First-principles data

At the DFT (r2SCAN) level, SrBiCuS3 (Pnma, no. 62) shows a principal EFG component Vzz at the Sr site of 2.01 ×10²¹ V/m², an asymmetry parameter of the electric field gradient at Sr of 0.21, a magnitude of the Sr quadrupole coupling constant of 14.8 MHz, a frequency of the uppermost Sr NQR line of 2.46 MHz, a principal EFG component Vzz at the Bi site of -28.0 ×10²¹ V/m² and an asymmetry parameter of the electric field gradient at Bi of 0.20. According to DFT (r2SCAN), La3AgGa (Cmcm) has a principal EFG component Vzz at the Ag site of -2.24 ×10²¹ V/m², an asymmetry parameter of the electric field gradient at Ag of 0.39, a principal EFG component Vzz at the Ga site of -0.59 ×10²¹ V/m², an asymmetry parameter of the electric field gradient at Ga of 0.40, a magnitude of the Ga quadrupole coupling constant of 2.43 MHz and a frequency of the uppermost Ga NQR line of 1.25 MHz. At the DFT (r2SCAN) level, TaReSi (P-62m) shows a principal EFG component Vzz at the Ta site of 19.6 ×10²¹ V/m², an asymmetry parameter of the electric field gradient at Ta of 0.00, a magnitude of the Ta quadrupole coupling constant of 1500 MHz, a frequency of the uppermost Ta NQR line of 322 MHz, a principal EFG component Vzz at the Re site of 17.0 ×10²¹ V/m² and an asymmetry parameter of the electric field gradient at Re of 0.30. At the DFT (r2SCAN) level, Y3As2S (P-3m1, no. 164) shows a principal EFG component Vzz at the As site of 1.26 ×10²¹ V/m², an asymmetry parameter of the electric field gradient at As of 0.00, a magnitude of the As quadrupole coupling constant of 9.51 MHz, a frequency of the uppermost As NQR line of 4.76 MHz, a principal EFG component Vzz at the S site of -1.55 ×10²¹ V/m² and an asymmetry parameter of the electric field gradient at S of 0.00.